Simulation summary

Formula, Symmetry, Case, Theory, DOS within ~0.2 eV of EF [states/eV per atom], Average Fermi velocity [10⁵ m/s], ΔE vs. the undeformed cell [meV per atom], avg. in-plane stress (+ = tension) [GPa]
HfWCSi, R3m, -0.8% biaxial strain in the (0001) plane, r2SCAN meta-GGA, 0.304, 3.803, 1.569, -1.950